Calculated properties

Q: What does TASK give for V_O + H near the interface of a-La2O3 on a-SiO2 (distance from interface 1 into the amorphous SiO2: 1.6 Å) (remark: one site in one model; the passivant doesn't stay bonded at the defect; the defect moves or rebonds away from this site; an unsure charge correction; its depth differs with its charge; the same calculation in HSE06 missed its lab check)?
A: The (+3/+1) charge transition level above the VBM of amorphous La2O3 is 2.59 eV.